Simulation summary

Calculations on Ca2Eu2In2N in I41/amd with DFT (r2SCAN) yield a ρ_calc of 5.75 g/cm^3, an energy relative to competing phases of 9 meV atom⁻¹, a cohesive energy Ec of 3.36 eV/atom and a density of states at the Fermi energy of 0.93 per eV per atom.
Calculations on Y16Hf15SiO56 in R-3m with DFT (r2SCAN) yield a ρ_calc of 7.40 g/cm^3, an energy relative to competing phases of 44 meV atom⁻¹ and a cohesive energy Ec of 7.50 eV/atom.
Calculations on Sr2MnHfO6 in I4/m with DFT (r2SCAN) yield a ρ_calc of 6.85 g/cm^3, an energy relative to competing phases of 3 meV atom⁻¹ and a cohesive energy Ec of 6.16 eV/atom.
With r²SCAN+rVV10, we obtain for CuHgInTe3 in C2221 a ρ_calc of 6.72 g/cm^3, an energy relative to competing phases of 1 meV atom⁻¹ and a cohesive energy Ec of 2.78 eV/atom.
With hybrid DFT (HSE06), we obtain for BaGdO3 in R-3c a ρ_calc of 6.76 g/cm^3 and an energy relative to competing phases of 250 meV atom⁻¹.
With DFT (r2SCAN), we obtain for Zr5N2 in C2/c a ρ_calc of 6.62 g/cm^3, an energy relative to competing phases of 17 meV atom⁻¹, a cohesive energy Ec of 6.59 eV/atom and a density of states at the Fermi energy of 0.57 per eV per atom.
With DFT (r2SCAN), we obtain for YCuGa in Pnma a ρ_calc of 6.54 g/cm^3, an energy relative to competing phases of -28 meV atom⁻¹, a cohesive energy Ec of 4.20 eV/atom and a density of states at the Fermi energy of 0.51 per eV per atom.
Calculations on PbMg8Be7Te16 in I-4 with HSEsol yield a ρ_calc of 4.60 g/cm^3 and an energy relative to competing phases of 81 meV atom⁻¹.
Calculations on CaMn3(P2O7)2 in P2_1/c with DFT (r2SCAN) yield a ρ_calc of 3.53 g/cm^3, an energy relative to competing phases of 9 meV atom⁻¹ and a cohesive energy Ec of 5.46 eV/atom.
With DFT (r2SCAN), we obtain for Nb2RuB2 in P4/mnc a ρ_calc of 8.64 g/cm^3, an energy relative to competing phases of 32 meV atom⁻¹, a cohesive energy Ec of 6.98 eV/atom and a density of states at the Fermi energy of 0.54 per eV per atom.
With DFT (r2SCAN), we obtain for Si2BP in I-42d a ρ_calc of 2.68 g/cm^3, an energy relative to competing phases of 36 meV atom⁻¹ and a cohesive energy Ec of 4.93 eV/atom.
With DFT (r2SCAN), we obtain for MgTi2O4 in Cmcm (no spin) a ρ_calc of 4.48 g/cm^3, a cohesive energy Ec of 6.27 eV/atom and a density of states at the Fermi energy of 0.331 per eV per atom. In experiments on MgTi2O4 (spinel, Fd-3m), the density is 4.05 g/cm³ (pycnometry).